Computed values

formula, space group, method, average volume per atom [Å³/atom]
ordered PbS0.2Te0.2Se0.6, #44, SevenNet-l3i5 (machine-learned potential), 30.5
calcium tin selenide CaSnSe2, #123, HSE, 26.8